Simulation summary

optB86b-vdW predicts that PbGeSe₂ (Pmc2₁, #26) has a net spin moment of 0.00 Bohr magnetons per atom. r2SCAN+U predicts that Pb2V2O7 (P21/c) has a net spin moment of 0.00 Bohr magnetons per atom. r2SCAN meta-GGA predicts that intermetallic TaPt₆Al (P4/mmm, #123) has a net spin moment of 0.00 Bohr magnetons per atom. r2SCAN meta-GGA predicts that magnesium titanium molybdenum oxide (Mg₄Ti₅MoO₁₆) (P1, #1) has a net spin moment of 0.00 Bohr magnetons per atom.